| formula | symmetry | system | theory | remark | result |
|---|---|---|---|---|---|
| C$_{2}$H$_{2}$ on a Si(100)-(2×1) slab whose dimers each hold one OH and one H, with all OH on the same side of the row | - | coverage 0.85 per nm², reacted: 2 of its C on 1 Si, inserted into a surface bond, and in the surface 1 Si-Si bond opened | HSE06-D3//r²SCAN+rVV10 | not checked against measurements; other products may be lower | reactive adsorption energy E$_{ads}$ vs. gas-phase adsorbate (more negative = stronger binding) -2.25 eV |
| a Ga dangling bond (backed by two As and one O) near the interface of Al2O3 on cation-terminated In0.5Ga0.5As(001) | - | 0.5 Å into the In0.5Ga0.5As from interface 1, the upper cation-terminated (001) face of In0.5Ga0.5As against Al2O3, total charge 0, reaction: Ga• + H2 → Ga-H + H | HSE06 + transition-state theory with a kT/h prefactor | one path at one site in one model; the released atom ends up bonded, not free; not checked against measurements | log10(k$_{forward}$ [s⁻¹]), ZPE included, at 125 °C 2.0; log10(k$_{forward}$ [s⁻¹]), ZPE included, at 400 °C 6.7 |
| GaN (gallium mononitride) | - | nearest-neighbor N$_{i}$–Al$_{Ga}$ pair, charge 0, spin 1/2, about C1 symmetry, nucleus: N with 1 N at 1.36 Å, 1 Al at 1.85 Å and 1 Ga at 1.86 Å, part of the defect and with the most spin | HSE | - | ¹⁴N A-tensor eigenvalue of smallest magnitude -6.45 MHz; nitrogen-14 hyperfine interaction tensor eigenvalue with the middle absolute value -7.70 MHz; ¹⁴N HFC tensor principal value of greatest magnitude 83.0 MHz; core contribution to A$_{iso}$(¹⁴N) -29.8 MHz |
| TaI$_{5}$* on Al-terminated Al$_{3}$Ta(110) | - | - | rev-vdW-DF2 | this method missed its lab check; some starts fell apart, so it may be short-lived | chemisorption or physisorption energy (negative if bound) -2.69 eV; formation energy E$_{f}$ with respect to solid tantalum and gaseous HI and H$_{2}$ -6.06 eV |
| amorphous oxide with a metal composition of In:Ga:Zn = 1:2:1 | - | O atom (neighbours Ga at 1.84 Å (which has 4 O), Ga at 1.90 Å (4 O), In at 2.13 Å (5 O); 3.38 Å from the defect) at an O vacancy holding one H (charge -1; as H on metal; the missing O was bonded to 3 In and 1 Ga; nearest metals Ga at 2.3 Å, In at 2.3 Å, In at 2.4 Å, In at 2.5 Å and Zn at 3.1 Å) | LAK ΔSCF on r²SCAN geometries | not checked against measurements; a learned potential made the glass; it may ionize in a larger cell; metals trap two of the electrons, and in HSE06 such forms are almost never as stable as charge +1; includes a lasting rearrangement of the glass; without the cell's charged background, about 0.2 eV higher per unit of positive charge | ΔBE(O 1s) relative to the O mean in the defect-free film -0.14 eV |
| YAl$_{3}$N$_{4}$ | #8 | As$_{N}$, ordered alloy, Wyckoff position 2a, coordinated by 4 Al at an average distance of 2.02 Å | HSE | a lower state may be missing; a charge may not be stable; a further charge may be stable; the carriers may be the host's own | highest stable charge state 4 e |
| low-density a-InGaZnO$_{4}$ model with ρ = 5.53 g·cm⁻³ | - | O atom (neighbours In at 2.11 Å (which has 5 O), In at 2.23 Å (6 O), In at 2.25 Å (6 O), In at 2.33 Å (4 O); 3.52 Å from the defect) at an O vacancy (charge +1; the missing O was bonded to 3 In; nearest metals In at 2.1 Å, In at 2.3 Å, In at 2.4 Å, Ga at 3.6 Å and Zn at 3.7 Å) | r²SCAN | a learned potential made the glass; this form is never the stable one in HSE06 | s-orbital spin population in the atom's PAW sphere 0.007 electrons; p spin population ρ$_{p}$ inside the atom's PAW sphere 0.036 electrons |
| amorphous oxide with a metal composition of In:Ga:Zn = 1:3:2 | - | Zn atom (with a share of the trapped electrons; neighbours O at 1.96, 2.05 and 2.07 Å; nearest metal In at 2.67 Å; 2.99 Å from the defect) at interstitial H (charge -1; as a hydroxyl; nearest metals Ga at 2.4 Å, Zn at 2.6 Å, In at 2.9 Å, Zn at 3.0 Å and Zn at 3.0 Å) | HSE06 ΔSCF on r²SCAN geometries | not checked against measurements; a learned potential made the glass; metals trap two of the electrons, and in HSE06 such forms are almost never as stable as charge +1; includes a lasting rearrangement of the glass; without the cell's charged background, about 0.2 eV higher per unit of positive charge | ΔBE(Zn 2p) relative to the Zn mean in the defect-free film 0.11 eV |
| gas-phase ion-pair formation e⁻ + As(iPr)Cl2 → As(iPr)Cl⁺ + Cl⁻ + e⁻ | - | - | ωB97M-V//ωB97X-D3(BJ) | not checked against measurements | thermodynamic threshold (T = 0 K) 7.63 eV |
| gallium zinc oxide (amorphous, 2 Ga per 1 Zn) | - | Zn atom (bonded to 4 O; 3.58 Å from the defect) at an O vacancy holding one H (charge -1; as H on metal; the missing O was bonded to 2 Ga and 1 Zn; nearest metals Ga at 1.3 Å, Ga at 2.0 Å, Zn at 2.1 Å, Ga at 3.1 Å and Ga at 3.3 Å) | LAK on r²SCAN geometries | such values missed their lab check; a learned potential made the glass; metals trap two of the electrons, and in HSE06 such forms are almost never as stable as charge +1 | ⁶⁷Zn NMR quadrupolar coupling parameter C_Q 17.4 MHz |
| Σ7 (321)[-111] symmetric tilt grain boundary in fcc Al | - | - | r²SCAN | - | minimum Al-Al internuclear distance 2.61 Å |
| Ga$_{2}$O$_{3}$ in the amorphous state | - | H atom (neighbours Ga at 1.69 Å (which has 4 O), Ga at 1.93 Å (3 O), Ga at 2.06 Å (3 O); nearest O at 2.42 and 2.46 Å) at an O vacancy holding one H (charge 0; as H on metal; the missing O was bonded to 3 Ga; nearest metals Ga at 1.6 Å, Ga at 1.8 Å, Ga at 2.0 Å, Ga at 3.2 Å and Ga at 3.4 Å) | LAK on r²SCAN geometries | a learned potential made the glass; this form is never the stable one in HSE06 | s-orbital spin population in the atom's PAW sphere 0.032 electrons |